zircon-type HoVO4; DFT (r2SCAN); electrons per atom (filled shells, Ho 5d) 1.1; band centre from the valence band top (filled shells, Ho 5d) -2.63 eV; electrons per atom (filled shells, V 3d) 2.9; band centre from the valence band top (filled shells, V 3d) -3.03 eV; electrons per atom (filled shells, O 2p) 4.8; band centre from the valence band top (filled shells, O 2p) -1.96 eV